formula; system; method; remark; excess s-electron population in the atomic sphere over that of the same atom in the absence of the defect
amorphous InGaZnO4 cooled from the melt at 270 K/ps; "In atom (with a share of the trapped electrons; neighbours O at 2.05, 2.12, 2.17 and 2.18 Å; nearest metal In at 3.05 Å; 4.28 Å from the defect) at interstitial H (charge -1; as a hydroxyl; nearest metals Zn at 2.3 Å, In at 2.5 Å, In at 2.6 Å, In at 2.7 Å and In at 2.9 Å)"; r2SCAN; "a learned potential made the glass; metals trap two of the electrons, and in HSE06 such forms are almost never as stable as charge +1"; 0.06